DFT results

Formula & Symmetry & Case & Method & Remark & Result \\
\hline
surface-hydroxylated m-HfO$_2$(-111) (2.3 OH_t and 2.3 OH_br per nm²) & - & B atom (in B2H6; bonded to 3 H, and to O of the surface) of reacted B2H6 (rearranged), coverage 0.76 per nm² & r²SCAN ΔSCF on r²SCAN+rVV10 geometries & its lab check passed, but had no case like this; other products may be lower & boron 1s ionisation energy referred to the adsorbate-free surface's vacuum level after calibration against a single measured line 195.62 eV \\
unimolecular decomposition of WSF$_3$(g) to WSF$_2$(g) and F(g) & - & - & PBE0-D3(BJ)//ωB97X-D3(BJ) & not checked against measurements & dissociation energy at 0 K 4.92 eV \\
V_O + 2 F near the a-Al$_2$O$_3$/a-InGaZnO$_4$ interface & - & 0.2 Å into the amorphous InGaZnO4 from interface 1 & DFT-HSE06 & one site in one model; a lower structure may be missing; not checked against measurements & E$_b$ relative to 2 free F atoms (positive if bound), at fixed charge q = +2 6.05 eV; total binding energy with respect to 2 isolated F atoms (positive = stable), Fermi level at the a-InGaZnO$_4$ valence band edge 6.05 eV; binding energy of 2 F relative to free atoms (positive = bound), with the Fermi level at midgap of amorphous InGaZnO$_4$ 6.05 eV; total binding energy with respect to 2 isolated F atoms (positive = stable), Fermi level at the a-InGaZnO$_4$ conduction band edge 8.63 eV \\
4H-silicon carbide & - & Ti$_{\mathrm{i}}$ defect, in its lowest form at each charge & DFT-r2SCAN & the spin is unsure; not checked against measurements & transition level ε(0/+1) measured from the VBM 2.21 eV; pressure dependence of the (+1/0) level above E$_V$, d(E$_T$ − E$_V$)/dP 2 meV/GPa; pressure coefficient of the (+1/0) transition level relative to the conduction band, as depth below the CBM 0 meV/GPa \\
a-Ta$_2$O$_5$ (4.7 OH/nm²) & - & reaction Ru(chd)(CO)3 → Ru(chd)(CO)2* + CO (Ru(chd)(CO)3 = tricarbonyl(1,3-cyclohexadiene)ruthenium), 1.27 nm² cell & optB88-vdW//r²SCAN+rVV10 & not checked against measurements; one patch of a glass that a learned potential made; the slab has a lower form & reaction energy to the adsorbed products, relative to the separated reactants 0.05 eV; overall energy change of reaction from isolated reactants to isolated products 0.26 eV; by-product desorption energy 0.22 eV \\
dissociative electron ionisation of an isolated SiHF$_2$I molecule giving neutral SiHFI, F⁺ and 2 outgoing electrons & - & - & CCSD(T)//ωB97X-D3(BJ) & not checked against measurements & thermodynamic threshold (T = 0 K) 24.04 eV \\
the reaction MeCpH* → (MeCp)* + H* on Ir(111) & - & MeCpH: 1-methylcyclopentadiene & harmonic transition-state theory on RPBE//rev-vdW-DF2 & - & log10(k$_f$/s⁻¹) at 200 °C 7.2; log10(k$_f$/s⁻¹) at 300 °C 8.2; log10(k$_f$/s⁻¹) at 400 °C 9.0; lg(k$_{rev}$/s⁻¹) at 300 °C, site-normalised, unit coverages 4.8; log₁₀ of the surface reaction probability per collision from the gas phase at 300 °C -4.4 \\
LuSi with an amorphous structure & - & melt-quenched & r²SCAN on PBEsol geometries & a learned potential made the glass & electronic density of states at the Fermi energy 0.47 states/(eV atom); energy above the Cmcm crystal 0.268 eV/atom \\
beta-gallium oxide & - & V$_{\mathrm{O}}$-V$_{\mathrm{O}}$ associate, on the O site with 3 Ga neighbours at a mean 1.91 Å and the O site with 3 Ga neighbours at a mean 1.87 Å, net spin 0 μB at charge +2 and 1 μB at charge +1 & DD-r²SCAN & one charge is never the lowest (negative U); the host also self-traps holes; such barriers missed their lab check, and real ones can be far lower & classical hole trapping barrier from configuration-coordinate potential energy curves, defect charge +1 before capture 2.12 eV \\
pristine (010) facet of Pnma NiSi (smallest lattice constant b) & - & surface Si atom (bonded to 4 Ni and Si, and to Cl of the adsorbate; level with the adsorbate-free surface's top heavy atom) beside intact adsorbed AlCl3, coverage 0.89 per nm² & r²SCAN on r²SCAN+rVV10 geometries & the thin slab distorts; the surface is metastable, as it has a lower form & ground-state partial charge on Si from Bader analysis 0.63 e; Bader charge of Si with the core hole (hole charge included) -0.12 e \\
Si0.5Ge0.5(100)-(2×1), with one H on each dimer atom & - & reaction SiH4 → SiH3* + H* (opening one of the surface's Si-Ge bonds), 1.22 nm² cell & optB88-vdW//r²SCAN+rVV10 & r2SCAN+rVV10 missed its lab check on barriers; one random arrangement of the alloy & activation energy from the adsorbed state 1.93 eV; transition-state energy relative to the separated reactants 1.66 eV \\
amorphous In-Ga-Zn oxide (In:Ga:Zn = 3:1:2) & - & In atom (with a share of the trapped electrons; neighbours O at 2.22, 2.30, 2.31 and 2.42 Å; nearest metal Ga at 2.57 Å; 2.07 Å from the defect) at an O vacancy holding one H (charge -1; as H on metal; the missing O was bonded to 2 In, 1 Ga and 1 Zn; nearest metals Ga at 1.9 Å, Zn at 1.9 Å, In at 2.1 Å, In at 2.3 Å and In at 3.7 Å) & DFT-r2SCAN & such values missed their lab check, which had only other elements; a learned potential made the glass; metals trap two of the electrons, and in HSE06 such forms are almost never as stable as charge +1 & C_Q(¹¹⁵In) -296 MHz; EFG tensor asymmetry 0.38 \\
non-crystalline In-Ga oxide of metal composition In:Ga = 1:1 & - & In atom (neighbours O at 2.07, 2.12, 2.16, 2.22, 2.42 and 2.48 Å; nearest metal Ga at 3.01 Å; 2.65 Å from the defect) at an O vacancy (charge +2; the missing O was bonded to 2 In and 1 Ga; nearest metals Ga at 2.5 Å, In at 2.5 Å, In at 2.6 Å, Ga at 2.7 Å and In at 3.4 Å) & DFT-r2SCAN & not checked against measurements; a learned potential made the glass; without the cell's charged background, about 0.2 eV higher per unit of positive charge; with the core hole its sign may differ & initial-state contribution to the In 1s binding energy shift from the average over In atoms in the defect-free film 0.50 eV; defect-induced initial-state shift in the In 1s binding energy of the same atom 0.56 eV \\
non-crystalline In-Zn oxide of metal composition In:Zn = 1:5 & - & O atom (bonded to 4 Zn at 1.94 to 2.01 Å), defect-free, quenched sample 1 & DFT-r2SCAN & such values missed their lab check; a learned potential made the glass & ¹⁷O quadrupole coupling C_Q (eQV_zz/h) -1.75 MHz; EFG tensor asymmetry 0.37 \\
rock-salt TaC & Fm-3m & r2SCAN structure & DFT-r2SCAN & - & G/A (ballistic) across (001) 0.942 ×10¹⁵ S/m²; G/A (ballistic) across (110) 1.08 ×10¹⁵ S/m²; G/A (ballistic) across (111) 1.14 ×10¹⁵ S/m² \\
antipolar orthorhombic Hf$_{0.5}$Zr$_{0.5}$O$_2$ (Pbca) with 12.5% of the cations replaced by La and 6.25% of the anions by F & - & stress-free, one quasi-random Hf14Zr14La4O60F4 cell & HSE06 on r²SCAN+rVV10 geometries & not checked against measurements & relative energy (polar Pca2_1 phase = 0) 0.9 meV per formula unit \\
gaseous ReCl4 & - & name: rhenium tetrachloride & ωB97M-V//ωB97X-D3(BJ) & - & multiplicity of the electronic ground state 4 \\
reaction Al(CH3)2(Cp)* → Al(CH3)2* + (Cp)* on Al/Ni-terminated NiAl(110) & - & - & harmonic transition-state theory on optB88-vdW//rev-vdW-DF2 & the same calculation in rev-vdW-DF2 missed its lab check on barriers; no saddle was found on the path & lg(k$_{rev}$/s⁻¹) at 300 °C, site-normalised, unit coverages 10.0; log₁₀ of the surface reaction probability per collision from the gas phase at 300 °C 0.0 \\
HfO$_2$/SiO$_2$ gate stack on Si(001) & - & O atom (bonded to 1 Si at 1.66 Å and 1 P at 1.66 Å with an angle of 148°; bonded to the added P; 0.1 Å into the Si from the Si/SiO2 interface at the channel's upper face) at a Si dangling bond (backed by two Si and one O) with P in place of the Si (charge 0; 0.5 Å into the Si from the Si/SiO2 interface at the channel's upper face) in a stack & PBEsol ΔSCF on HSE06 geometries & atoms' shifts narrowly missed their lab check; one small model of the interface & O 1s CLS vs. the same atom with the defect absent 0.12 eV; O 1s core-level shift in the initial-state approximation, with respect to the same atom in the absence of the defect 0.34 eV; final-state contribution to the O 1s core-level shift relative to the same atom without the defect -0.22 eV \\
rutile titanium dioxide & - & Ag$_{\mathrm{Ti}}$ defect, net spin 1 μB at charge -2 and 0 μB at charge -3 & DFT-HSE06 & depends on the cell's size; the host also self-traps holes; from an extrapolated curve; such barriers missed their lab check, and real ones can be far lower & classical hole trapping barrier from configuration-coordinate potential energy curves, defect charge -3 before capture 0.41 eV \\
amorphous Si$_3$N$_4$ with surface densities of 4.3 NH$_2$ and 4.3 NH per nm² & - & tricarbonyl(trimethylenemethane)ruthenium adsorbed on a full inhibitor layer of butylamine (bound by BuNH2 → C4H11N*; 1.7 per nm²), less one molecule per cell,, 1.16 nm² cell & HSE06-D3(BJ)//r²SCAN+rVV10 & not checked against measurements; one patch of a glass that a learned potential made; the slab has a lower form & molecular adsorption energy (negative if bound) -0.81 eV \\
Si-terminated bare CoSi$_2$(111) surface (outermost trilayer Si-Co-Si) & - & Si atom (in SiH3; bonded to 3 H, and to Co and Si of the surface) of reacted Si2H6 (split into SiH3 (on Co) and SiH3 (on Co and Si)), coverage 0.91 per nm² & r²SCAN ΔSCF on r²SCAN+rVV10 geometries & not checked against measurements; other products may be lower & vacuum-referenced Si 2p3/2 binding-energy shift (work function of the adsorbate-free surface added) vs. gas-phase Si$_2$H$_6$ (Si bonded to 3 H and Si) -1.39 eV; initial-state component of the Si 2p3/2 binding-energy shift with respect to Si bonded to 3 H and another Si in the free Si$_2$H$_6$ molecule (vacuum-referenced by adding the adsorbate-free surface's work function) 1.58 eV; screening contribution to the Si 2p3/2 binding energy shift with respect to Si bound to 3 H and Si in gaseous Si$_2$H$_6$ (adsorbate-free surface work function added) -2.97 eV \\
FeBr$_2$⁺ + CO + 2e⁻ channel in electron ionization of gas-phase FeBr$_2$(CO) & - & - & CCSD(T)//ωB97X-D3(BJ) & not checked against measurements & thermodynamic threshold (T = 0 K) 10.28 eV \\
a-SiO$_2$ (4.1 OH/nm²) & - & reaction O-H* + Hf(NMe2)4 → O-Hf(NMe2)3* + HNMe2 (Hf(NMe2)4 = tetrakis(dimethylamido)hafnium) at a full inhibitor layer of acetic acid (bound by AcOH + OH* → C2H3O2* + H2O; 3.4 per nm²), 1.45 nm² cell, gas at 10 Pa & transition-state theory on ωB97M-V//r²SCAN+rVV10 & not checked against measurements; from a constrained structure, not a true saddle; one patch of a glass that a learned potential made; the slab has a lower form; with estimated vibrations & log10 of the net rate per site in s⁻¹ at 150 °C, ignoring competing reactions -6.2; log10 of the net rate per site in s⁻¹ at 250 °C, ignoring competing reactions -6.0; log10 of the net rate per site in s⁻¹ at 350 °C, ignoring competing reactions -5.9 \\
Hf$_{0.5}$Zr$_{0.5}$O$_2$ (T phase, P42/nmc symmetry) & - & clamped to the polar phase's (101) plane at +1% biaxial strain, in its own lowest orientation, one quasi-random Hf16Zr16O64 cell & r²SCAN+rVV10 & - & cell volume divided by the number of cation sites 33.52 Å³; half the trace of the in-plane stress tensor (tensile positive) 2.0 GPa \\
amorphous Al2O3 with 7.2 OH per nm² & - & reaction O-H* + MoCl5 → O-MoCl4* + HCl at a full inhibitor layer of iodoethane (bound by EtI + H* → C2H5* + HI; 4.5 per nm²), 1.11 nm² cell & optB88-vdW//r²SCAN+rVV10 & not checked against measurements; from a constrained structure, not a true saddle; one patch of a glass that a learned potential made; the slab has a lower form & transition-state energy relative to the separated reactants 0.18 eV; activation energy from the adsorbed state 1.60 eV; change in transition-state energy due to the inhibitor (inhibited − uninhibited, most favorable site on each) 1.41 eV \\
non-crystalline In-Zn oxide of metal composition In:Zn = 1:3 & - & O atom (bonded to 2 In and 2 Zn at 2.04 to 2.21 Å), defect-free, quenched sample 2 & HSE06 on r²SCAN geometries & such values missed their lab check; a learned potential made the glass; the sign means little, as η is near 1 & ¹⁷O quadrupole coupling C_Q (eQV_zz/h) -2.91 MHz \\
tetragonal P42/nmc phase of ZrO$_2$ with Y (6.25% of cation sites) and Ge (3.12% of cation sites), charge-balanced by vacancies on 1.56% of the O sublattice & - & stress-free, one quasi-random Zr29Y2GeO63 cell & r²SCAN+rVV10 & - & effective coordination number around Y 7.9; average length of bonds to Y 2.320 Å; effective coordination number around Zr 6.7; average length of bonds to Zr 2.154 Å; effective coordination number around Ge 4.0; average length of bonds to Ge 1.787 Å \\
the gas-phase reaction Zr(CH3)2Cp2 → ZrCp2 + C2H6 & - & - & r²SCAN+rVV10//PBE0-D3(BJ) & not checked against measurements & reaction enthalpy at 298 K 163.1 kJ/mol \\
elementary step SiH$_4$* + Cl* → SiH$_3$* + HCl* on W(110) & - & - & r²SCAN+rVV10//rev-vdW-DF2 & the same calculation in rev-vdW-DF2 missed its lab check; only an estimate, as no saddle converged & activation barrier with respect to the separately adsorbed reactants 2.32 eV \\
cyclo[C(CHC)CHCHCHCH]* → CHCHC(CHC)CHCH* on Co(0001) & - & - & rev-vdW-DF2 & not checked against measurements & ΔE$_r$ (each adsorbed species calculated separately) 0.28 eV \\
AlMe3 adsorbed on AlN(0001), with three F for every four top Al atoms & - & coverage 1.00 per nm², intact & r²SCAN+rVV10 & the slab has an unscreened polarization field; a bond of the surface opens & shortest C_ads–Al_surf bond distance 2.08 Å; shortest Al_ads–F_surf bond distance 1.79 Å; largest-magnitude change in Al-C bond length on adsorption (signed) 0.080 Å; largest-magnitude change in C-H bond length on adsorption (signed) 0.011 Å \\